Within DD-PBE0 on HSE06 geometries, the Ti–Y complex (Ti_Hf–Y_Hf) in monoclinic HfO₂ (charge 0, spin 1/2, about C1 symmetry, nucleus: Hf with 7 O at 2.00 to 2.30 Å, 2.17 Å from the atom with the most spin) (remark: a lower, rearranged state exists) is found to have a net spin on the atom (in its Voronoi cell) of -0.013 electrons.